hexagonal antiperovskite Ba3NSb
functional: AMSET without the carriers' screening of phonons (r²SCAN's bands fitted to HSE06's, with spin-orbit coupling)
p-type carrier mobility at 600 K computed with AMSET: 22 cm²/(V s)
p-type PF_max (AMSET, 600 K): 3.9 μW/(cm K²)
Seebeck coefficient calculated with AMSET at 600 K and a hole concentration of 10¹⁹ cm⁻³: 269 uV/K
ZT_max (p-type, T = 600 K, κ_ph assumed): 0.19
second-best-axis μ_p at 600 K computed with AMSET: 20 cm²/(V s)
hole POP scattering rate at 600 K (undoped crystal): 203.6 per ps

CdZnTe2 (I-42d), (110) surface
functional: r2SCAN meta-GGA
surface energy σ: 0.29 J/m^2